Calculated properties

m-O$_2$Zr, magnesium–vacancy complex (Mg$_\text{Zr}$–V$_\text{O}$), charge -1, spin 1/2, on the O site with 3 Zr at a mean 2.09 Å, about C1 symmetry, nucleus: O with 2 Zr at 2.00 to 2.03 Å and 1 Mg at 2.13 Å, 3.62 Å from the atom with the most spin by r2SCAN on HSE06 geometries → quadrupole coupling eQVzz/h of ¹⁷O 0.99 MHz, net spin on the atom (in its Voronoi cell) 0.028 electrons
encounter complex of RhH(PF$_3$)$_3$ and N$_2$H$_4$ en route to the oxidative-addition product RhH(NH$_2$)$_2$(PF$_3$)$_3$ in the gas phase, 2S+1 = 1 by ωB97M-V//ωB97X-D3(BJ) (remark: not checked against measurements) → enthalpy at 298 K relative to the separated reactants -75.1 kJ/mol
TiN (Fm-3m), Os on Ti's site, rich limits set by the pure elements or spontaneous vacancies, ignoring other compounds by optB86b-vdW on r2SCAN geometries (remark: not checked against measurements) → solution energy (Ti-rich, Os from bulk Os) 4.89 eV, solution energy (N-rich, Os from bulk Os) 2.37 eV
gaseous Cr(CO)4(PF3)⁺, doublet, cation of: tetracarbonyl(trifluorophosphine)chromium by B2GP-PLYP-D3(BJ)//ωB97X-D3(BJ) (remark: a ground state's spin is unsure) → electronic energy of the quartet relative to the doublet 0.45 eV
third intermediate in the aqueous cleavage of the Si-N bond of SiF3-NHSi(NH2)3 (a cluster model of silicon nitride) by HF with H3O⁺, 3 further explicit waters, etchant at 1 mol/L, its parts already together, associative path; at this point: adduct by B3LYP-D4/C-PCM → Si-N distance (bond to the leaving group) 1.982 Å, Si-O distance (new bond) 1.860 Å, angle between the new bond and the bond to the leaving group 87 degrees
amorphous In-Ga-O with In:Ga = 2:1, O atom (neighbours Ga at 1.89 Å (which has 5 O), In at 2.18 Å (6 O), In at 2.24 Å (5 O), In at 2.26 Å (6 O); 3.58 Å from the defect) at an O vacancy holding one H (charge 0; as H on metal; the missing O was bonded to 2 In and 2 Ga; nearest metals In at 1.8 Å, Ga at 2.1 Å, In at 2.5 Å, Ga at 2.9 Å and In at 3.0 Å) by r2SCAN meta-GGA (remark: not checked against measurements; a learned potential made the glass; it may ionize in a larger cell; this form is never the stable one in HSE06) → isotropic ¹⁷O hyperfine coupling -47.1 MHz, principal ¹⁷O hyperfine value (smallest in size) -37.8 MHz, principal ¹⁷O hyperfine value (middle in size) -37.9 MHz, principal ¹⁷O hyperfine value (largest in size) -65.5 MHz
RuAl(110) slab with Al/Ru termination and a C$_2$H$_5$ adsorbate layer, surface cell area 1.01 nm² by rev-vdW-DF2 → work function (3.9 per nm²) 3.04 eV, mean Bader charge per adsorbate (3.9 per nm²) -0.45 e, work function (4.9 per nm²) 3.01 eV, mean Bader charge per adsorbate (4.9 per nm²) -0.40 e, work function (5.9 per nm²) 3.75 eV, mean Bader charge per adsorbate (5.9 per nm²) -0.30 e
the aqueous cleavage of the Hf-O bond of Hf(OH)3-OHf(OH)3 (a cluster model of HfO2) by H3PO4, 2 further explicit waters, etchant at 1 mol/L, a path on which the metal first binds the new group by PBE0-D3(BJ)/SMD//B3LYP-D4 (remark: this method missed its lab check; includes the metal's uptake of water; the metal may hold too few waters; forms with a further bridge, which can be much lower, were left out) → Gibbs energy of the reactant complex relative to the separated reactants (25 °C) -73.5 kJ/mol, Gibbs energy of the first transition state relative to the separated reactants (Hf-O forms, 25 °C) -53.4 kJ/mol, Gibbs energy of the first intermediate relative to the separated reactants (with the bond whole and a new group other than water on the metal, 25 °C) -64.5 kJ/mol, Gibbs energy of the second intermediate relative to the separated reactants (with the bond whole and a new group other than water on the metal, 25 °C) -112.9 kJ/mol, Gibbs energy of the third transition state relative to the separated reactants (H transfer, 25 °C) -99.9 kJ/mol, Gibbs energy of the third intermediate relative to the separated reactants (with the bond whole and a new group other than water on the metal, 25 °C) -114.3 kJ/mol
amorphous Ga-Zn-O with Ga:Zn = 1:5, H atom (neighbours Zn at 1.68 Å (which has 4 O), Zn at 1.78 Å (4 O); nearest O at 2.67 and 2.86 Å) at interstitial H (charge -1; as H on metal; nearest metals Zn at 1.7 Å, Zn at 1.8 Å, Zn at 2.8 Å, Zn at 3.3 Å and Zn at 3.4 Å) by HSE06 on r2SCAN geometries (remark: such values missed their lab check, which had only other elements; a learned potential made the glass; usually not the lowest form at this charge; the sign means little, as η is near 1) → quadrupole coupling C_Q of ²H -0.038 MHz, field-gradient asymmetry η 0.93
amorphous In-Zn-O with In:Zn = 2:1, O atom (bonded to 2 In and 2 Zn; to 3 In and 2 Zn without the defect; 3.00 Å from the defect) at an O vacancy holding one H (charge -1; as H on metal; the missing O was bonded to 3 In; nearest metals In at 1.7 Å, In at 2.3 Å, In at 2.5 Å, In at 3.0 Å and In at 3.0 Å) by LAK on r2SCAN geometries (remark: such values missed their lab check; a learned potential made the glass; the structure isn't a minimum in HSE06; it may ionize in a larger cell; metals trap two of the electrons, and in HSE06 such forms are almost never as stable as charge +1) → quadrupole coupling C_Q of ¹⁷O 4.05 MHz
fluorinated bixbyite In$_2$O$_3$(111) bearing 3.4 F per nm² in bridging sites, recoil ejection of InF from the surface, kick along the outward surface normal applied to InF as a unit, bridging ligands included, 3 In-O, 2 In-F and 2 F-In surface bonds, In 1.50 Å beneath the topmost atom, 1.78 nm² supercell, T = 0 K by r2SCAN+rVV10 on r2SCAN geometries (remark: not checked against measurements) → frozen-atom removal energy (to take neutral InF far away with every atom frozen) 10.39 eV
amorphous In-Ga-Zn oxide (In:Ga:Zn = 4:2:3), O atom (neighbours Ga at 1.93 Å (which has 4 O), In at 2.10 Å (3 O), In at 2.10 Å (5 O), Zn at 2.30 Å (5 O); 3.19 Å from the defect) at an O vacancy holding one H (charge 0; as H on metal; the missing O was bonded to 3 In and 1 Zn; nearest metals In at 1.9 Å, In at 2.4 Å, Zn at 2.5 Å, In at 2.6 Å and Zn at 3.6 Å) by HSE06 on r2SCAN geometries (remark: not checked against measurements; a learned potential made the glass; it may ionize in a larger cell; this form is never the stable one in HSE06) → isotropic ¹⁷O hyperfine coupling -65.1 MHz, principal ¹⁷O hyperfine value (smallest in size) -54.8 MHz, principal ¹⁷O hyperfine value (middle in size) -55.0 MHz, principal ¹⁷O hyperfine value (largest in size) -85.6 MHz
aqueous cleavage of the B-O bond of BF2-OSi(OH)3 (a cluster model of borosilicate glass) by HO2⁻ (keeping its O-O bond), associative pathway, 3 additional explicit waters, etchant concentration 1 mol/L by ωB97M-V/SMD//B3LYP-D4 (remark: this method missed its lab check; the change with temperature is unreliable; rough, as its top isn't a saddle) → Gibbs energy barrier at 80 °C (largest rise from the reactants or any minimum reached first) 110.3 kJ/mol, log10 of the Eyring rate per bond in s⁻¹ (80 °C, 1 mol/L of etchant) -3.4
short-circuited metal-insulator-metal stack (metal: Pt(111), insulator: wurtzite AlN(0001)), 8 cation planes thick, fcc Pt strained to fit the film, abrupt single-domain model, with 1 N added for each outermost cation at its top interface, polarized toward the top interface, at the interface that the polarization points away from by r2SCAN+rVV10 (remark: not checked against measurements; an electrode reconstructed) → areal density of contacts from the film's N to the electrode's Pt 12.0 per nm², shortest length of contacts from the film's N to the electrode's Pt 2.17 Å, mean length of contacts from the film's N to the electrode's Pt 2.17 Å, areal density of contacts from the film's Al to the electrode's Pt 28.0 per nm², shortest length of contacts from the film's Al to the electrode's Pt 2.76 Å, mean length of contacts from the film's Al to the electrode's Pt 2.99 Å
the reaction Hf(N(CH3)2)(NH2)(Cp)* → Hf(HN(CH3)2)Cp(NH)* on Hf/N-terminated HfN(100) by optB88-vdW//rev-vdW-DF2 (remark: the same calculation in rev-vdW-DF2 missed its lab check) → activation barrier from the adsorbed reactant 2.13 eV
transition state in the aqueous oxidation of the Ge-H bond of GeH(SiH3)2-H (a cluster model of SiGe) by H2SO5, 3 further explicit waters, etchant at 1 mol/L, its parts already together, one-step oxidation; at this point: Ge-O forms, H-O forms, Ge-H breaks, O-O breaks and H transfer by B3LYP-D4/C-PCM → Ge-H distance (bond to the leaving group) 1.631 Å, magnitude of the imaginary frequency 778 cm-1, Ge-O distance (forming bond) 3.031 Å, angle between the forming bond and the bond to the leaving group 7 degrees
cubic AlCo (Pm-3m, #221), isotropic in-plane tensile strain, (110) orientation, out-of-plane lattice spacing optimized by r2SCAN meta-GGA → biaxial modulus (at small strain) 452 GPa
interstitial H in amorphous In-Ga-Zn oxide (In:Ga:Zn = 2:2:1), 168-atom sample no. 2 by DD-PBE0 + transition-state theory with r2SCAN prefactors (remark: a learned potential made the glass; the activation energy is too high, to judge by measurements) → log10 of the diffusivity's Arrhenius prefactor in cm²/s (charge +1, 100 to 400 °C) -0.8
Ge(111) with a full top-site H termination (one H per top Ge atom) after adsorbing 2.4 HCl per nm², 1.25 nm² surface cell by r2SCAN+rVV10 (remark: a rebuilt layer, which a real surface needn't reach) → number of broken back bonds in the cell 3
reaction Ti(N(CH$_3$)$_2$)4(g) + SiH$_2$Cl$_2$(g) → Ti(N(CH$_3$)$_2$)3(SiHCl$_2$)(g) + HN(CH$_3$)$_2$(g) by ωB97X-D3(BJ) → transition-state entropy at 298 K and 1 bar (relative to the separated reactants, singlet path, step 1 of 2) -178.7 J/(mol K), zero-point contribution to the transition-state enthalpy (relative to the separated reactants, singlet path, step 1 of 2) 0.1 kJ/mol
Ar at the coincidence interface of Cu(111) with N-terminated TiN(111), one solute atom per 0.66 nm², matched at 4:3 surface cells, rotated by 30°, TiN strained by -2.4% and -2.4% by DFT (PBEsol) (remark: not checked against measurements; an idealized interface, with no sites tried inside the TiN) → segregation energy from a substitutional site in bulk Cu (negative if bound) (most stable site) -0.62 eV
a-In–Ga–Zn–O with cation ratio In:Ga:Zn = 2:1:1, nearest metal to an H on metal at an O vacancy holding one H (charge -1; with two electrons trapped on metals) by HSE06 ΔSCF on r2SCAN geometries (remark: not checked against measurements; a learned potential made the glass; without the cell's charged background, about 0.2 eV higher per unit of positive charge; most sites may ionize in a larger cell; some sites include a lasting rearrangement of the glass; most sites are probably less stable than at charge +1) → core-level Zn 2p binding-energy shift (relative to its element's mean in the defect-free film, lowest of 13 sites where that is Zn) -0.53 eV, core-level Zn 2p binding-energy shift (relative to its element's mean in the defect-free film, highest of 13 sites where that is Zn) 0.39 eV, core-level Zn 2p binding-energy shift (relative to its element's mean in the defect-free film, mean over the 9 sites where it's bonded to 3 O and 1 H) 0.10 eV, core-level Zn 2p binding-energy shift (relative to its element's mean in the defect-free film, mean over the 4 sites where it's bonded to 4 O and 1 H) -0.26 eV
layered hexagonal phase of GaN with a neodymium cation fraction of 25%, constrained to stay flat, stress-free, Ga$_{36}$Nd$_{12}$N$_{48}$ SQS supercell, one configuration by r2SCAN meta-GGA (remark: not checked against measurements) → energy relative to the wurtzite phase 365.2 meV per formula unit
N$_2$H$_4$* → NH$_2$NH* + H* on Mo(110) precovered with 2.9 (CH$_3$)$_3$CN/nm², surface cell area 1.75 nm² by harmonic transition-state theory on optB88-vdW//rev-vdW-DF2 (remark: the same calculation in rev-vdW-DF2 missed its lab check on clean surfaces' barriers) → log10 of the forward rate constant in s⁻¹ (200 °C) 9.3, log10 of the forward rate constant in s⁻¹ (300 °C) 10.0, log10 of the forward rate constant in s⁻¹ (400 °C) 10.5, log10 of the backward rate constant in s⁻¹ (300 °C, per site at unit coverages) -3.7
wet chemical oxidation of the Al-As bond in AlAs (cluster model AlCl2(H2O)-AsH2) by aqueous H2O2, microsolvated by 3 additional H2O, c(etchant) = 1 mol/L, oxidation in multiple steps by LC-ωPBE-D3(BJ)/SMD//B3LYP-D4 (remark: this method missed its lab check; B3LYP-D4 and ωB97M-V disagree, so the saddle may be misplaced; the metal has fewer neighbors than in many solids, so may react far more easily than its film; the metal may hold too few waters; ωB97M-V's barriers on metals are below measured ones) → Gibbs energy barrier at 25 °C (largest rise from the reactants or any minimum reached first) 108.7 kJ/mol, log10 of the Eyring rate per bond in s⁻¹ (25 °C, 1 mol/L of etchant) -6.2
surface reaction HI* + O* → OH* + I* on the Co/Si-terminated CoSi$_2$(110) surface by harmonic transition-state theory on RPBE//rev-vdW-DF2 (remark: a lower minimum lies just before the saddle) → log10 of the forward rate constant in s⁻¹ (200 °C, per site at unit coverages) 12.1, log10 of the forward rate constant in s⁻¹ (300 °C, per site at unit coverages) 12.0, log10 of the forward rate constant in s⁻¹ (400 °C, per site at unit coverages) 11.9
monoclinic HfO$_2$(-111) hydroxylated to 2.3 bridged and 2.3 terminal OH groups/nm², N atom (in C9H23HfN3; bonded to 2 C and Hf) of the adsorbed product of the step O-Hf(NEtMe)3* + O → O-Hf(NEtMe)2(NMeCHMe)* + OH (earlier: Hf(NEtMe)4 binds at O-H and loses NEtMe as HNEtMe), θ = 0.76 nm⁻² by r2SCAN on r2SCAN+rVV10 geometries (remark: the product may have lower forms) → Bader charge of N (ground state) -1.35 e, Bader charge of N (with the core hole, counting its charge) -1.24 e, adsorbate's gain of Bader electrons with the core hole (which overstates the charge transfer) 0.21
CH$_3$CH(CH$_3$)NCHCHNC(CH$_2$)CH$_3$ adsorbed on the (100) facet of NiAl with Al as the terminating layer by r2SCAN+rVV10//rev-vdW-DF2 (remark: the same calculation in rev-vdW-DF2 missed its lab check) → adsorption energy (negative if bound) -5.39 eV, formation energy (against CH4(g), NH3(g) and H2(g)) 5.48 eV
H$_3$PO$_4$-mediated Si–N bond cleavage in the Si(OH)$_3$-NH$_2$ cluster model of SiN_x in water, associative pathway, 6 additional explicit waters, etchant concentration 1 mol/L by PBE0-D3(BJ)/SMD//B3LYP-D4 (remark: this method missed its lab check; ωB97M-V's Si-N barriers are far below those from measured etch rates) → Gibbs energy barrier at 25 °C (largest rise from the reactants or any minimum reached first) 28.6 kJ/mol, log10 of the Eyring rate per bond in s⁻¹ (25 °C, 1 mol/L of etchant) 7.8
amorphous Ga-Zn-O with Ga:Zn = 1:2, Ga atom (bonded to 4 O; 3.08 Å from the defect) at an O vacancy holding two H (charge 0; as two H on metals; the missing O was bonded to 1 Ga and 3 Zn; nearest metals Zn at 2.0 Å, Ga at 2.2 Å, Zn at 2.3 Å, Zn at 2.3 Å and Ga at 3.3 Å) by LAK on r2SCAN geometries (remark: such values missed their lab check; a learned potential made the glass; the sign means little, as η is near 1) → quadrupole coupling C_Q of ⁷¹Ga -8.5 MHz
β-Si$_3$N$_4$(10-10) with surface densities of 4.5 nm⁻² for NH$_2$ and 4.5 nm⁻² for NH, band of the N-H stretch of NH bonded to two Si (2 modes per cell) at the reacting site after the step N-H* + HfCl4 → N-HfCl3* + HCl, cell area 1.3 nm² by DFT (PBEsol) (remark: not checked against measurements; the product may have lower forms) → infrared intensity (per cell, field normal to the surface) 8.3 km/mol
a-SiOₓ (x = 1.75, Si$_{40}$O$_{70}$ model), reaction Si-Si + NH3 → Si-NH2 + H-Si of one molecule with one Si-Si bond, Si–Si bond of 2.3 Å selected to give a low product energy, with 3 O and 1 Si around the attacked Si and 3 O plus 1 Si on the leaving Si, at angles of 110°, 110° and 111° to the bond by rev-vdW-DF2 on r2SCAN+rVV10 geometries (remark: the same calculation in r2SCAN+rVV10 missed its lab check on reaction energies; the glass is a bond-switching model) → reaction energy (from the free gas and the empty glass, negative if favourable) -0.69 eV